Y3NiAl3Ge2 (space group P-62m), (10-10) face, film thickness 11.9 Å
functional: optB86b-vdW
theoretical electronic band gap: 0.00 eV